First-principles data

| Formula | Space group | Functional | Result |
|---|---|---|---|
| LaIr6Ge6 | P6/mmm | r2SCAN | average QTAIM atomic volume of La 18.9 Å3; average QTAIM atomic volume of Ir 18.3 Å3; average QTAIM atomic volume of Ge 14.1 Å3 |
| La6NiAl2 | P-62m | r2SCAN | lanthanum 5d occupation number per atom 2.3; centroid of the occupied La 5d PDOS (E_F = 0) -1.26 eV; lanthanum 4f occupation number per atom 0.1; centroid of the occupied La 4f PDOS (E_F = 0) -0.96 eV; nickel 3d occupation number per atom 8.8; centroid of the occupied Ni 3d PDOS (E_F = 0) -2.13 eV |